Computed values

Calculations on an O atom (bonded to 2 Si at 1.64 to 1.66 Å with an angle of 123°; 2.8 Å from the defect's centre; 3.2 Å into the amorphous SiO2 from the electrode's outer plane) at N on O's site (1.5 Å outside the electrode's outer plane) in a stack of metal-insulator-metal stack (amorphous SiO2, Mo(110) electrodes, O excess of 1.8 atoms/nm²) with LAK ΔSCF on r2SCAN geometries (remark: atoms' shifts narrowly missed their lab check; one small model of the interface; the stack has a lower, rebuilt form; the shift's zero is unsure by a few tenths of an eV) yield an O 1s core-level shift relative to the mean binding energy 3 to 5.5 Å from the metal in defect-free amorphous SiO2 of -0.54 eV.
Calculations on a Zr-site vacancy next to a H interstitial defect (V_Zr–H_i) in zircon-type ZrSiO4 (charge -3, atom: O with 1 Si at 1.59 Å and 1 Zr at 2.06 Å, 2.2 Å from the defect) with r2SCAN ΔSCF (remark: such values missed their lab check) yield an O 1s core-level shift relative to the perfect crystal of -2.00 eV, an initial-state term of ΔEB(O 1s) (defective minus perfect crystal) of -2.03 eV and a final-state contribution to the O 1s core-level shift relative to the perfect crystal of 0.03 eV.
Calculations on an O atom (bonded to 2 Hf at 1.94 to 1.99 Å with an angle of 107°; 2.5 Å from the defect's centre; 1.1 Å into the amorphous HfO2 from the interface) at an O vacancy (charge 0; 3.2 Å into the amorphous HfO2 from the interface) in a stack of amorphous HfO2 film on a monolayer of WS2 with HSE06 ΔSCF on HSE06+D3(BJ) geometries (remark: atoms' shifts narrowly missed their lab check; one small model of the interface) yield a ΔEB(O 1s) referenced to the average line position inside the a-HfO2 layer without the defect of -1.06 eV.
Calculations on an O atom (neighbours In at 2.17 Å (which has 6 O), In at 2.18 Å (6 O), In at 2.29 Å (6 O), In at 2.37 Å (6 O)) in In2O3 in the amorphous phase (undefected host, quenched structure no. 5) with r2SCAN ΔSCF (remark: not checked against measurements; a learned potential made the glass) yield an O 1s binding energy relative to the average for oxygen in the defect-free film of -0.59 eV.